Relaxed structures from a DFT study of these cases:
- a C vacancy with added 4 H near the interface of nitrided SiO2 on the polar faces of 4H-SiC
- a C vacancy near the interface of nitrided SiO2 on the polar faces of 4H-SiC

They can include metastable forms and reference structures, such as a clean host or a free molecule. Learned potentials proposed many of the starting structures, and made any amorphous part.

A periodic cell (C82H7N13O62Si122, charge +2), relaxed in r2SCAN:
286
Lattice="11.0972 0 0 -0.4268 11.089 0 -0.4669 -0.38 26.8402" pbc="T T T"
C 7.981 0.709 0.533
C 2.021 2.066 0.706
C 6.342 6.521 0.744
C 3.284 7.293 0.68
C 0.206 7.957 0.673
C 10.125 2.947 0.785
N 5.002 1.386 0.912
C 1.214 5.067 0.853
N 8.373 8.792 0.875
N 5.404 9.573 0.854
N 2.447 10.258 0.933
N 10.539 10.978 0.888
N 7.092 3.616 0.963
N 4.191 4.292 0.965
N 9.249 5.831 1.002
Si 7.103 10.015 1.229
Si 1.572 0.332 1.337
Si 9.722 1.143 1.284
Si 6.679 1.911 1.328
Si 3.753 2.596 1.337
Si 5.027 7.858 1.253
Si 1.992 8.557 1.309
Si 10.043 9.296 1.272
Si 4.138 10.765 1.335
Si 0.76 3.341 1.403
Si 8.774 4.143 1.411
Si 5.84 4.785 1.419
Si 2.943 5.522 1.408
Si -0.16 6.258 1.448
Si 8.048 7.083 1.387
C 1.572 0.386 3.236
C 9.676 1.141 3.197
C 6.707 1.867 3.228
C 3.71 2.6 3.245
C 4.995 7.777 3.182
C 1.992 8.503 3.215
C 10.122 9.246 3.197
C 7.13 10.033 3.169
C 4.143 10.74 3.232
C 0.741 3.347 3.279
C 8.827 4.096 3.289
C 5.853 4.834 3.295
C 2.881 5.57 3.285
C -0.122 6.297 3.308
C 7.98 7.064 3.272
Si 6.283 0.148 3.844
Si 0.288 1.618 3.845
Si 6.698 8.304 3.838
Si 3.713 9.009 3.83
Si 0.718 9.743 3.841
Si 8.837 10.493 3.821
Si 3.286 0.877 3.856
Si 8.402 2.362 3.868
Si 5.423 3.096 3.878
Si 2.451 3.836 3.888
Si 10.541 4.573 3.899
Si 7.553 5.337 3.905
Si 4.582 6.069 3.885
Si 1.589 6.791 3.883
Si 9.688 7.547 3.888
C 6.293 0.147 5.749
C 0.28 1.629 5.742
C 3.717 9.007 5.748
C 8.839 10.487 5.744
C 3.29 0.879 5.763
C 8.406 2.361 5.776
C 5.428 3.098 5.784
C 2.442 3.84 5.789
C 10.539 4.587 5.794
C 7.552 5.333 5.797
C 4.579 6.068 5.786
C 1.587 6.792 5.785
C 9.688 7.548 5.789
C 6.696 8.288 5.761
C 0.726 9.742 5.752
Si 1.558 0.393 6.312
Si 4.168 10.736 6.339
Si 9.68 1.118 6.368
Si 6.704 1.864 6.394
Si 3.725 2.604 6.377
Si 0.72 3.352 6.358
Si 8.824 4.094 6.389
Si 5.849 4.83 6.406
Si 2.877 5.57 6.396
Si -0.129 6.319 6.395
Si 7.978 7.057 6.402
Si 4.998 7.787 6.395
Si 2.013 8.513 6.369
Si 10.119 9.268 6.393
Si 7.135 10.002 6.381
C 1.546 0.414 8.198
C 4.181 10.733 8.234
C 9.68 1.113 8.265
C 6.696 1.864 8.304
C 3.716 2.604 8.3
C 0.703 3.369 8.275
C 8.817 4.1 8.275
C 5.842 4.82 8.31
C 2.879 5.568 8.294
C -0.127 6.33 8.29
C 7.984 7.05 8.31
C 4.998 7.776 8.309
C 2.017 8.519 8.293
C 10.13 9.275 8.312
C 7.138 9.995 8.293
Si 1.985 2.131 8.728
Si 2.446 10.284 8.697
Si 10.062 2.844 8.849
Si -0.128 -0.087 8.926
Si 7.978 0.628 8.923
Si 4.995 1.348 8.92
Si 7.123 3.593 8.928
Si 4.145 4.33 8.949
Si 1.164 5.118 8.878
Si 9.271 5.815 8.924
Si 6.279 6.542 8.94
Si 3.298 7.285 8.945
Si 0.311 8.046 8.94
Si 8.423 8.773 8.935
Si 5.438 9.49 8.92
H 2.44 10.537 10.134
H 2.489 1.123 10.203
C 10.072 2.826 10.707
C 1.178 5.072 10.749
C 7.964 0.622 10.833
C 4.957 1.286 10.848
C 2.083 1.939 10.843
C 7.132 3.572 10.832
C 9.29 5.802 10.836
C 6.293 6.515 10.846
C 8.448 8.76 10.842
C 5.486 9.437 10.842
C -0.179 -0.077 10.862
C 4.152 4.28 10.873
C 3.305 7.225 10.87
C 0.345 8.052 10.868
Si 0.69 3.322 11.141
Si 8.859 4.064 11.442
H 3.13 9.603 11.391
Si 9.651 1.153 11.452
Si 6.697 1.849 11.461
Si 3.748 2.568 11.543
Si 5.876 4.799 11.497
Si 2.857 5.491 11.511
Si -0.104 6.266 11.501
Si 8.004 7.035 11.451
Si 5.021 7.711 11.513
Si 10.13 9.275 11.505
Si 7.17 9.978 11.473
Si 2.024 8.336 11.629
H 1.679 10.298 11.594
Si 4.331 10.65 11.581
Si 1.33 0.435 11.81
C 0.762 3.272 12.871
C 6.68 1.871 13.33
C 8.009 7.047 13.315
C 9.713 1.171 13.353
C 3.696 2.591 13.428
C 8.906 4.042 13.356
C 5.912 4.814 13.408
C 2.831 5.484 13.444
C -0.113 6.245 13.444
C 4.981 7.705 13.435
C 10.128 9.304 13.418
C 7.121 9.998 13.364
C 4.143 10.693 13.429
C 1.979 8.46 13.46
C 1.534 0.44 13.703
Si 2.215 3.726 13.914
Si -0.372 4.385 13.882
Si 7.669 5.322 13.946
Si 6.282 0.156 14.01
Si 0.315 1.865 14.007
Si 8.401 2.357 13.951
Si 5.439 3.119 14.041
Si 9.681 7.57 13.99
Si 6.715 8.248 14
Si 3.706 8.948 14.007
Si 8.811 10.548 13.981
Si 3.334 0.884 14.096
Si 4.564 5.941 14.083
Si 1.57 6.689 14.151
Si 0.708 9.715 14.18
C 0.712 3.356 15.205
H 6.721 8.245 15.48
O 8.403 2.196 15.586
O 7.957 5.434 15.553
O 3.502 8.899 15.619
O 8.579 10.746 15.609
N 6.332 0.408 15.736
O 3.669 0.958 15.7
O 4.551 5.661 15.712
N 9.515 7.754 15.695
N 5.402 3.098 15.787
N 1.634 6.745 15.908
N 0.751 9.378 15.894
Si 7.955 0.761 16.246
H 0.676 3.371 16.291
Si 5.093 1.466 16.359
Si 2.149 8.38 16.369
Si 8.983 6.299 16.467
O 10.35 5.416 16.726
Si 5.016 4.492 16.776
Si -0.626 8.741 16.763
Si 0.604 6.21 17.235
O 6.124 5.177 17.737
O 7.945 0.88 17.814
O 3.906 3.916 17.84
O 8.212 6.775 17.767
O 0.027 7.643 17.768
O 2.618 8.331 17.882
O 9.745 9.664 17.863
O 4.948 1.529 17.964
O 1.162 5.613 18.645
Si 6.868 6.357 18.561
O 5.945 7.68 18.705
O 0.279 0.628 18.835
Si 3.996 2.588 18.791
O 2.527 1.951 18.96
Si 7.623 0.384 19.321
O 6.026 10.343 19.332
O 2.062 10.381 19.343
Si 10.008 10.456 19.253
Si 2.476 8.82 19.409
Si 1.727 0.707 19.572
O 9.002 -0.256 19.822
Si 5.54 8.841 19.769
O 7.438 5.814 19.957
O 3.953 8.781 20.045
O 10.145 6.203 20.132
Si 0.686 6.343 20.067
O 1.436 7.803 20.133
O 7.409 1.736 20.168
O 4.613 2.838 20.246
O -0.373 9.784 20.576
Si 8.806 5.519 20.778
O 8.923 3.894 20.886
O 1.44 0.829 21.172
O 6.257 8.446 21.152
Si 7.917 2.713 21.373
O 1.198 5.605 21.414
Si 5.121 2.626 21.766
Si 0.216 10.653 21.843
O 6.544 3.385 21.933
O 5.418 1.074 22.151
O 8.578 6.153 22.235
O 7.585 10.439 22.177
O 8.659 1.842 22.521
Si 6.607 9.209 22.518
O 10.531 0.043 22.774
O 3.975 3.128 22.77
O 1.262 9.882 22.81
Si 8.978 0.33 23.011
Si 1.297 5.772 23.015
O 5.293 9.802 23.242
O 2.359 6.915 23.438
Si 5.267 0.232 23.526
Si 7.726 6.621 23.503
O 7.336 8.175 23.477
O 1.822 4.373 23.602
O 6.392 5.713 23.66
O -0.099 6.141 23.729
O 3.71 0.221 23.878
Si 3.186 3.663 24.061
Si 2.032 10.347 24.166
O 8.637 0.014 24.582
O 4.592 7.319 24.72
O 6.137 0.862 24.765
O 4.206 4.678 24.802
Si 5.3 5.861 24.828
O 8.628 6.535 24.823
Si 2.993 7.52 24.786
O 2.569 9.052 24.948
O 1.496 0.123 25.13
O 2.659 2.524 25.085
Si 10.122 6.057 25.084
O -0.058 2.159 25.197
O 8.259 2.377 25.343
Si 7.597 0.871 25.494
O 9.985 4.475 25.458
Si 1.418 1.65 25.665
Si 9.73 2.916 25.799
O 2.515 6.691 26.112
O -0.287 7.15 26.111
O 6.148 5.857 26.203
H 0.791 4.696 26.603

A periodic cell (C82H7N13O62Si122, charge +2), relaxed in r2SCAN:
286
Lattice="11.0972 0 0 -0.4268 11.089 0 -0.4669 -0.38 26.8402" pbc="T T T"
C 7.978 0.701 0.528
C 2.019 2.058 0.699
C 6.34 6.511 0.74
C 3.282 7.284 0.675
C 0.205 7.948 0.666
C 10.124 2.939 0.778
C 1.213 5.059 0.843
N 5.402 9.563 0.847
N 5 1.376 0.906
N 8.368 8.784 0.869
N 2.445 10.248 0.926
N 10.536 10.97 0.88
N 7.09 3.606 0.96
N 4.191 4.283 0.959
N 9.245 5.823 0.994
Si 5.025 7.848 1.249
Si 7.098 10.006 1.222
Si 1.571 0.324 1.326
Si 9.719 1.136 1.275
Si 6.675 1.901 1.324
Si 3.752 2.588 1.331
Si 1.991 8.547 1.301
Si 10.04 9.287 1.261
Si 4.136 10.755 1.328
Si 0.759 3.334 1.395
Si 8.772 4.135 1.405
Si 5.838 4.775 1.415
Si 2.943 5.512 1.402
Si -0.162 6.248 1.438
Si 8.044 7.074 1.38
C 1.572 0.378 3.227
C 9.672 1.133 3.189
C 6.701 1.856 3.226
C 3.71 2.592 3.238
C 4.992 7.767 3.179
C 1.991 8.49 3.207
C 10.118 9.235 3.187
C 7.123 10.024 3.165
C 4.141 10.729 3.225
C 0.741 3.339 3.269
C 8.825 4.088 3.283
C 5.851 4.824 3.292
C 2.881 5.558 3.278
C -0.124 6.283 3.296
C 7.975 7.054 3.265
Si 6.276 0.138 3.846
Si 3.29 0.87 3.844
Si 0.288 1.613 3.83
Si 6.695 8.294 3.835
Si 3.711 8.999 3.826
Si 0.718 9.731 3.823
Si 8.83 10.484 3.805
Si 8.395 2.357 3.855
Si 5.42 3.087 3.878
Si 2.45 3.825 3.886
Si 10.541 4.56 3.897
Si 7.551 5.327 3.901
Si 4.58 6.06 3.883
Si 1.587 6.776 3.873
Si 9.685 7.531 3.871
C 3.298 0.874 5.747
C 0.279 1.623 5.725
C 3.713 8.996 5.746
C 0.725 9.73 5.732
C 8.83 10.479 5.732
C 6.28 0.136 5.761
C 8.392 2.361 5.764
C 5.424 3.09 5.783
C 2.443 3.826 5.784
C 10.541 4.569 5.791
C 7.551 5.324 5.795
C 4.577 6.059 5.785
C 1.583 6.772 5.769
C 9.683 7.523 5.772
C 6.693 8.279 5.76
Si 1.575 0.393 6.266
Si 9.666 1.127 6.314
Si 10.112 9.238 6.332
Si 6.694 1.857 6.4
Si 3.722 2.596 6.392
Si 0.73 3.34 6.38
Si 8.826 4.089 6.39
Si 5.848 4.821 6.407
Si 2.874 5.553 6.394
Si -0.127 6.298 6.39
Si 7.973 7.047 6.401
Si 4.993 7.778 6.397
Si 2.008 8.487 6.354
Si 7.122 9.993 6.385
Si 4.15 10.723 6.356
C 1.558 0.405 8.149
C 9.659 1.129 8.24
C 6.696 1.854 8.31
C 3.722 2.587 8.295
C 0.729 3.339 8.28
C 8.824 4.09 8.277
C 5.847 4.816 8.31
C 2.878 5.549 8.288
C -0.129 6.314 8.287
C 7.986 7.047 8.311
C 4.995 7.772 8.311
C 2.01 8.481 8.259
C 10.116 9.243 8.277
C 7.123 9.991 8.302
C 4.142 10.722 8.271
Si 10.945 -0.099 8.537
Si 2.396 10.236 8.708
Si 7.969 0.621 8.931
Si 4.984 1.347 8.934
Si 2.017 2.089 8.88
Si 10.096 2.858 8.86
Si 7.127 3.588 8.934
Si 4.147 4.314 8.946
Si 1.166 5.095 8.887
Si 9.271 5.809 8.929
Si 6.279 6.54 8.943
Si 3.297 7.26 8.939
Si 0.321 8.022 8.933
Si 8.406 8.77 8.942
Si 5.411 9.488 8.94
H 0.564 -0.071 10.133
H 2.14 10.35 10.133
C 10.092 2.843 10.717
C 8.017 0.626 10.84
C 2.025 2.114 10.766
C 7.141 3.583 10.837
C 1.173 5.116 10.763
C 9.294 5.81 10.841
C 6.304 6.536 10.848
C 8.465 8.788 10.849
C 4.971 1.311 10.852
C 4.169 4.294 10.867
C 3.325 7.186 10.863
C 0.354 8.057 10.867
C 5.427 9.471 10.863
C 0.003 -0.081 11.091
Si 0.72 3.37 11.182
H 2.994 9.521 11.38
Si 9.712 1.186 11.48
Si 6.713 1.861 11.468
Si 3.714 2.59 11.492
Si 8.866 4.07 11.453
Si 5.88 4.812 11.495
Si 2.866 5.484 11.509
Si -0.101 6.277 11.51
Si 8.014 7.047 11.458
Si 5.017 7.719 11.517
Si 7.157 9.996 11.486
H 2.862 -0.049 11.65
Si 2.058 8.291 11.616
Si 10.169 9.256 11.558
Si 4.261 10.715 11.617
Si 1.568 0.663 11.848
C 0.728 3.315 12.917
C 6.687 1.876 13.336
C 8.012 7.059 13.322
C 9.727 1.18 13.372
C 3.689 2.598 13.413
C 8.903 4.054 13.372
C 5.911 4.826 13.406
C 2.832 5.494 13.449
C 4.982 7.713 13.436
C 10.132 9.307 13.446
C 7.127 10.007 13.373
C -0.118 6.26 13.461
C 1.979 8.466 13.454
C 4.151 10.703 13.464
C 1.571 0.472 13.739
Si 2.212 3.741 13.93
Si -0.381 4.404 13.929
Si 6.291 0.163 14.024
Si 0.322 1.886 14.04
Si 8.404 2.368 13.963
Si 5.434 3.129 14.03
Si 7.665 5.333 13.952
Si 9.682 7.576 14.012
Si 6.714 8.256 14.004
Si 3.707 8.954 14.011
Si 8.817 10.556 13.992
Si 3.354 0.905 14.143
Si 4.563 5.951 14.084
Si 1.569 6.702 14.156
Si 0.722 9.735 14.177
C 0.718 3.371 15.249
H 6.718 8.255 15.483
O 8.418 2.205 15.598
O 7.953 5.451 15.561
O 3.503 8.898 15.623
O 8.591 10.752 15.619
N 6.35 0.423 15.749
O 3.694 0.987 15.741
O 4.557 5.677 15.715
N 9.511 7.765 15.712
N 5.414 3.117 15.781
N 1.636 6.753 15.915
N 0.757 9.389 15.895
Si 7.972 0.77 16.257
H 0.703 3.37 16.337
Si 5.125 1.491 16.375
Si 2.151 8.388 16.376
Si 8.981 6.31 16.479
O 10.348 5.428 16.735
Si 5.021 4.505 16.772
Si -0.62 8.753 16.768
Si 0.605 6.22 17.239
O 6.129 5.182 17.74
O 7.962 0.889 17.826
O 3.91 3.927 17.837
O 8.217 6.78 17.785
O 0.035 7.656 17.774
O 2.622 8.347 17.888
O 9.75 9.676 17.868
O 4.992 1.562 17.982
O 1.164 5.62 18.648
Si 6.871 6.358 18.569
O 5.951 7.682 18.709
O 0.306 0.632 18.832
Si 4.017 2.608 18.799
O 2.556 1.954 18.974
Si 7.638 0.394 19.332
O 6.049 10.345 19.344
Si 10.023 10.469 19.254
Si 2.488 8.825 19.419
O 2.083 10.388 19.368
Si 1.747 0.714 19.582
O 9.025 -0.227 19.835
Si 5.553 8.843 19.775
O 7.438 5.808 19.964
O 10.15 6.21 20.137
Si 0.691 6.349 20.069
O 1.448 7.805 20.141
O 3.967 8.781 20.052
O 7.413 1.745 20.179
O 4.631 2.874 20.252
O -0.36 9.788 20.573
Si 8.811 5.526 20.783
O 8.932 3.901 20.904
O 1.442 0.839 21.18
O 6.27 8.439 21.156
Si 7.928 2.717 21.385
O 1.202 5.603 21.412
Si 5.131 2.636 21.771
Si 0.224 10.655 21.843
O 6.557 3.385 21.956
O 5.414 1.078 22.144
O 8.578 6.171 22.235
O 7.589 10.439 22.178
O 8.675 1.839 22.526
Si 6.61 9.21 22.521
O 10.538 0.031 22.78
O 3.979 3.131 22.772
O 1.272 9.879 22.805
Si 8.986 0.325 23.012
Si 1.299 5.77 23.012
O 5.29 9.805 23.231
O 2.359 6.915 23.435
Si 5.267 0.234 23.517
Si 7.724 6.627 23.504
O 7.332 8.182 23.492
O 1.822 4.373 23.604
O 6.392 5.717 23.656
O -0.1 6.138 23.723
O 3.712 0.222 23.878
Si 3.186 3.663 24.061
Si 2.037 10.345 24.162
O 8.641 0.01 24.583
O 4.592 7.318 24.721
O 6.139 0.861 24.757
O 4.205 4.677 24.804
Si 5.3 5.86 24.825
O 8.627 6.531 24.823
Si 2.994 7.519 24.783
O 2.573 9.05 24.946
O 1.497 0.118 25.125
O 2.659 2.521 25.083
Si 10.122 6.051 25.077
O -0.059 2.154 25.19
O 8.256 2.374 25.339
Si 7.596 0.867 25.489
O 9.985 4.469 25.45
Si 1.418 1.645 25.659
Si 9.728 2.911 25.791
O 2.513 6.686 26.106
O -0.285 7.143 26.105
O 6.15 5.851 26.2
H 0.794 4.689 26.593

A periodic cell (C82H7N13O62Si122, charge +2), relaxed in r2SCAN:
286
Lattice="11.0972 0 0 -0.4268 11.089 0 -0.4669 -0.38 26.8402" pbc="T T T"
C 7.988 0.703 0.533
C 2.027 2.059 0.704
C 6.346 6.515 0.741
C 3.288 7.288 0.678
C 0.21 7.949 0.673
C 10.131 2.94 0.784
N 5.009 1.379 0.909
C 1.218 5.058 0.851
N 8.379 8.785 0.872
N 5.41 9.567 0.851
N 2.453 10.251 0.93
N 10.545 10.971 0.887
N 7.098 3.61 0.96
N 4.198 4.285 0.96
N 9.252 5.824 0.997
Si 7.109 10.008 1.226
Si 1.578 0.325 1.336
Si 9.73 1.136 1.286
Si 6.685 1.905 1.328
Si 3.76 2.589 1.335
Si 5.032 7.852 1.25
Si 1.996 8.551 1.307
Si 10.049 9.289 1.272
Si 4.144 10.759 1.333
Si 0.765 3.331 1.405
Si 8.78 4.135 1.411
Si 5.846 4.778 1.415
Si 2.949 5.514 1.403
Si -0.156 6.249 1.444
Si 8.053 7.077 1.383
C 1.581 0.378 3.234
C 9.688 1.133 3.201
C 6.716 1.861 3.226
C 3.719 2.593 3.242
C 5 7.771 3.179
C 1.995 8.495 3.213
C 10.128 9.238 3.196
C 7.137 10.026 3.166
C 4.15 10.734 3.23
C 0.749 3.334 3.28
C 8.835 4.088 3.288
C 5.861 4.828 3.291
C 2.888 5.56 3.278
C -0.119 6.285 3.302
C 7.985 7.057 3.268
Si 6.291 0.143 3.838
Si 6.705 8.298 3.832
Si 3.717 9.004 3.824
Si 0.723 9.738 3.841
Si 8.843 10.486 3.823
Si 3.292 0.872 3.856
Si 0.302 1.605 3.858
Si 8.413 2.353 3.868
Si 5.431 3.089 3.876
Si 2.457 3.825 3.886
Si 10.55 4.559 3.901
Si 7.561 5.329 3.902
Si 4.588 6.062 3.878
Si 1.592 6.779 3.871
Si 9.694 7.538 3.884
C 6.303 0.144 5.741
C 3.717 9.003 5.744
C 8.845 10.478 5.747
C 3.299 0.876 5.76
C 0.304 1.608 5.763
C 8.423 2.35 5.774
C 5.439 3.094 5.78
C 2.451 3.827 5.783
C 10.552 4.565 5.792
C 7.562 5.325 5.795
C 4.583 6.063 5.781
C 1.586 6.774 5.766
C 9.693 7.536 5.785
C 6.702 8.284 5.757
C 0.729 9.735 5.751
Si 1.586 0.375 6.346
Si 2.003 8.494 6.343
Si 4.176 10.741 6.327
Si 9.698 1.107 6.376
Si 6.72 1.862 6.387
Si 3.734 2.599 6.386
Si 0.739 3.332 6.386
Si 8.838 4.082 6.387
Si 5.857 4.825 6.399
Si 2.876 5.554 6.372
Si -0.128 6.297 6.384
Si 7.983 7.05 6.398
Si 5.002 7.787 6.377
Si 10.123 9.257 6.39
Si 7.138 10.001 6.378
C 4.193 10.751 8.214
C 1.599 0.366 8.254
C 9.709 1.098 8.275
C 6.723 1.867 8.294
C 3.738 2.606 8.289
C 0.741 3.328 8.287
C 8.831 4.087 8.273
C 5.849 4.829 8.307
C 2.87 5.545 8.276
C -0.136 6.301 8.278
C 7.982 7.05 8.31
C 4.994 7.785 8.298
C 1.998 8.477 8.252
C 10.128 9.259 8.312
C 7.134 9.998 8.296
Si 2.489 10.218 8.694
Si 3.287 7.256 8.835
Si -0.09 -0.11 8.927
Si 8 0.633 8.921
Si 5.017 1.378 8.902
Si 2.043 2.076 8.879
Si 10.095 2.836 8.857
Si 7.135 3.599 8.922
Si 4.148 4.332 8.928
Si 1.152 5.086 8.872
Si 9.26 5.801 8.92
Si 6.274 6.554 8.932
Si 0.285 8.007 8.927
Si 8.412 8.777 8.931
Si 5.423 9.516 8.91
H 2.73 10.093 10.141
H 3.149 8.464 10.535
C 10.083 2.84 10.718
C 8.002 0.647 10.835
C 5.026 1.438 10.822
C 2.046 2.085 10.758
C 7.129 3.621 10.829
C 1.145 5.118 10.752
C 9.232 5.786 10.835
C 6.259 6.573 10.843
C 3.266 7.387 10.84
C 8.387 8.796 10.84
C -0.051 -0.106 10.859
C 4.127 4.39 10.857
C 0.177 7.944 10.864
C 5.354 9.534 10.851
Si 0.715 3.344 11.165
Si 8.847 4.062 11.447
H 1.742 9.785 11.433
H 3.111 0.025 11.495
Si 9.72 1.155 11.455
Si 6.732 1.912 11.454
Si 3.705 2.643 11.477
Si 5.861 4.847 11.491
Si 2.788 5.524 11.518
Si -0.19 6.226 11.509
Si 7.979 7.056 11.451
Si 5.023 7.786 11.54
Si 10.085 9.283 11.504
Si 7.115 10.03 11.475
Si 4.267 10.887 11.578
Si 1.531 0.529 11.664
Si 1.719 8.337 11.72
C 0.725 3.324 12.895
C 6.682 1.889 13.327
C 7.989 7.064 13.316
C 9.725 1.174 13.354
C 3.686 2.618 13.388
C 8.89 4.05 13.368
C 5.897 4.841 13.4
C 2.812 5.52 13.436
C 4.961 7.732 13.439
C 10.108 9.311 13.415
C 7.106 10.018 13.362
C 4.144 10.719 13.426
C -0.146 6.241 13.471
C 1.935 8.426 13.512
C 1.581 0.424 13.59
Si 2.204 3.736 13.909
Si -0.394 4.383 13.928
Si 7.655 5.335 13.947
Si 6.277 0.174 14.01
Si 0.335 1.859 13.962
Si 8.402 2.364 13.955
Si 5.427 3.139 14.02
Si 9.661 7.579 13.999
Si 6.703 8.271 14.004
Si 3.678 8.974 13.989
Si 8.801 10.56 13.978
Si 3.339 0.91 14.078
Si 4.55 5.963 14.078
Si 1.537 6.687 14.187
Si 0.688 9.737 14.167
C 0.727 3.325 15.224
H 6.701 8.268 15.482
O 8.406 2.198 15.589
O 7.943 5.452 15.555
O 3.468 8.939 15.602
O 8.559 10.747 15.606
N 6.319 0.431 15.735
O 3.653 0.997 15.686
O 4.529 5.682 15.705
N 9.493 7.771 15.701
N 5.387 3.123 15.771
N 1.62 6.761 15.933
N 0.721 9.414 15.889
Si 7.944 0.769 16.248
Si 5.08 1.492 16.349
H 0.719 3.304 16.313
Si 2.123 8.414 16.367
Si 8.972 6.312 16.471
O 10.341 5.432 16.728
Si 5.002 4.511 16.766
Si 10.447 8.764 16.765
Si 0.587 6.231 17.251
O 6.113 5.195 17.726
O 7.934 0.885 17.816
O 3.898 3.935 17.837
O 8.209 6.781 17.777
O 0.01 7.669 17.77
O 2.597 8.385 17.878
O 9.717 9.681 17.867
O 4.938 1.551 17.954
Si 6.862 6.362 18.563
O 1.149 5.633 18.655
O 5.946 7.689 18.706
O 0.294 0.63 18.818
Si 3.993 2.609 18.791
O 2.525 1.975 18.972
Si 7.622 0.4 19.329
O 6.035 10.348 19.347
Si 10.007 10.475 19.251
Si 2.474 8.842 19.417
O 2.08 10.408 19.384
Si 1.727 0.728 19.582
O 9.013 -0.208 19.833
Si 5.542 8.845 19.776
O 7.428 5.81 19.958
O 3.954 8.779 20.041
O 10.137 6.221 20.139
Si 0.677 6.362 20.078
O 1.433 7.82 20.134
O 7.396 1.755 20.167
O 4.621 2.856 20.242
O -0.374 9.798 20.57
Si 8.799 5.529 20.781
O 8.922 3.904 20.895
O 1.412 0.858 21.176
O 6.252 8.441 21.159
Si 7.914 2.722 21.377
O 1.192 5.618 21.417
Si 5.121 2.636 21.765
Si 0.21 10.665 21.841
O 6.544 3.395 21.942
O 5.416 1.084 22.151
O 8.569 6.168 22.234
O 7.581 10.439 22.171
O 8.657 1.841 22.517
Si 6.603 9.212 22.522
O 10.524 0.035 22.781
O 3.968 3.136 22.762
O 1.267 9.895 22.797
Si 8.972 0.328 23.009
Si 1.293 5.776 23.019
O 5.289 9.811 23.24
O 2.356 6.918 23.438
Si 5.267 0.241 23.526
Si 7.72 6.628 23.507
O 7.331 8.183 23.488
O 1.816 4.376 23.602
O 6.388 5.719 23.657
O -0.105 6.144 23.728
O 3.709 0.23 23.876
Si 3.181 3.666 24.058
Si 2.034 10.352 24.159
O 8.629 0.01 24.577
O 4.591 7.322 24.721
O 6.136 0.868 24.766
O 4.201 4.681 24.799
Si 5.297 5.863 24.827
O 8.624 6.533 24.825
Si 2.992 7.524 24.785
O 2.57 9.056 24.938
O 1.496 0.122 25.125
O 2.658 2.525 25.081
Si 10.119 6.054 25.085
O -0.055 2.158 25.195
O 8.263 2.373 25.342
Si 7.597 0.87 25.495
O 9.986 4.471 25.455
Si 1.42 1.648 25.664
Si 9.733 2.913 25.799
O 2.513 6.695 26.11
O -0.287 7.145 26.111
O 6.148 5.853 26.199
H 0.794 4.683 26.6
